{"formula": "NbVMo2", "sg": "Fm-3m, no. 225", "xc": "PBEsol", "softest optical mode frequency at q = 0 (negative if unstable) [cm⁻¹]": 206.8, "λep": 0.307, "mean free path le of conduction electrons at 300 K [nm]": 12.34}
{"formula": "HfSi2GeO8", "sg": "Cmm2", "xc": "LDA", "calculated bandgap energy [eV]": 2.62}